DFT results

Task: estimate the DFT (PBEsol) result for a (10-11)-oriented surface of Co3Cu2 in R-3m (8.5 Å thin film).
Answer: magnetization M 1.0 μB/atom

Q: What does DFT (PBEsol) give for Rh2Co5RuNi4 in Cm (remark: doubtful: it relaxed to a cell whose proportions differ from the given one's by over 8%)?
A: The magnetization M is 1.0 μB/atom.

Q: What does r2SCAN meta-GGA give for a (11-20)-oriented surface of AuCrTe2 in R-3m (7.9 Å thin film)?
A: The magnetization M is 0.8 μB/atom.

Q: What does r2SCANh give for Ca2RuCuO6 in R3 (remark: doubtful)?
A: The magnetization M is 0.1 μB/atom.